Computed values

Co2ZrY [P4/mmm]; DFT-r2SCAN; atomic volume 17.9 Å³/atom
Mn3Rb2Se4 [Ibam]; r²SCAN+rVV10; ΔHf -1.20 eV per atom
VSc3C3 [Cmcm]; DFT-r2SCAN; ωp 1.08 eV; RMS Fermi velocity 2.83 ×10⁵ m/s; λ × ρ0 134 ×10⁻¹⁶ Ω m²; plasma frequency along the direction where it is lowest 0.59 eV; maximum plasma frequency 1.42 eV; ρλ product along the best axis 79.5 ×10⁻¹⁶ Ω m²
K2Al(SO4)F3 [Pbcn]; DFT-r2SCAN; shortest S–O bond length 1.46 Å; shortest Al–F bond length 1.76 Å; shortest K–O bond length 2.67 Å